Zr3GeP [P1], Cm atomic arrangement with 38% mixed pairs | r²SCAN | density: 6.206 g/cm³ | mean distance to the nearest neighbour: 2.578 Å
TaMo2Si3C6 [P3m1] | N12-SX | density of states within about 0.4 eV of the Fermi level: 0.267 states/eV per atom
Pb3HgTe4 [P4/mmm], under 2 GPa pressure | HSE (remark: doubtful: the average over energy may be far from the value at the Fermi level itself, and can even change the other way) | density of states within about 0.2 eV of the Fermi level: 0.225 states/eV per atom
CeIrSn3 [I4mm] | SevenNet-0 (machine-learned potential) (remark: doubtful: it relaxed to a cell whose proportions differ from the given one's by over 8%; without LO-TO splitting) | highest zone-center phonon: 205 cm⁻¹